Calculated properties

GGA-PBEsol predicts that cubic GaN has a K0 of 188 GPa. In the lab, GaN (wurtzite, P63mc) shows a bulk modulus of 207 GPa (single crystal, X-ray diffraction).
r²SCAN gives rock-salt InSe (space group Fm-3m) a K0 of 57 GPa. Measurements on it find a bulk modulus of 51.2 GPa (rock-salt, high-pressure phase, equation of state extrapolated to zero pressure, powder XRD).
MACE-MPA-0 (machine-learned potential) gives Ti2CdAu (space group P2_1/m) (superlattice period 2 + 2) a K0 of 118 GPa.
MACE-MPA-0 (machine-learned potential) gives LiTaFeSn (space group F-43m) a K0 of 187 GPa.
MACE-MPA-0 (machine-learned potential) predicts that Nb2Co2SiGe (space group Pmc21) (4 + 4 superlattice) has a K0 of 229 GPa.
PET-OMat-S (machine-learned potential) gives La2CoPdGe4Si2 (space group P4mm) (1 + 1 superlattice) a K0 of 95 GPa.
SevenNet-l3i5 (machine-learned potential) predicts that TaNb2In (space group P2/c) (superlattice period 2 + 2) has a K0 of 143 GPa.
PET-OMAD-S (machine-learned potential) predicts that LaAgIn3 (space group I4mm) has a K0 of 62 GPa.
MACE-MPA-0 (machine-learned potential) gives WPt2Pd2 (space group C2/m) a K0 of 259 GPa.
GGA-PBEsol gives ordered CsBa0.5Sr0.5Sb (space group Pccm) (superlattice period 1 + 1) a K0 of 14 GPa.
PET-OMAD-S (machine-learned potential) gives CuAuAgIn (space group P2_1/m) (superlattice period 2 + 2) a K0 of 111 GPa.
MACE-MPA-0 (machine-learned potential) gives CuGeAsS (space group R3m) a K0 of 61 GPa.
SevenNet-0 (machine-learned potential) gives ordered Ta0.5Nb0.5Co2 (space group F-43m) (superlattice period 1 + 1) a K0 of 208 GPa.
SevenNet-l3i5 (machine-learned potential) gives HfTiN (space group P2/m) a K0 of 169 GPa.
r²SCAN gives clausthalite (PbSe) a K0 of 52 GPa. Measurements on it find a bulk modulus of 54 GPa (cubic, from single-crystal elastic constants).
PET-OMat-S (machine-learned potential) gives NbAlCo4 (space group Pmma) (superlattice period 2 + 2) a K0 of 184 GPa.